DFT results

Formula  Functional  Remark  Thermodynamic threshold energy at 0 K [eV]
the gas-phase dissociative ionization e⁻ + RuF3Cl → RuF3⁺ + Cl + 2 e⁻  ωB97M-V//ωB97X-D3(BJ)  not checked against measurements; a ground state's spin is unsure  12.92
gas-phase OH⁺ formation via e⁻ + ZnF(OH) → ZnF + OH⁺ + 2e⁻  PBE0-D3(BJ)//ωB97X-D3(BJ)  not checked against measurements  16.92
gas-phase DI channel e⁻ + CrO$_2$I$_2$ → 2e⁻ + CrO$_2$I⁺ + I  r²SCAN-D4//ωB97X-D3(BJ)  not checked against measurements; the double hybrid and the other functionals disagree; includes a large, rough spin-orbit shift; a ground state's spin is unsure  11.81
electron-induced heterolysis IrO$_2$(OH)$_2$ → IrO$_2$(OH)⁺ + OH⁻ in the gas phase  r²SCAN-D4//ωB97X-D3(BJ)  not checked against measurements  10.32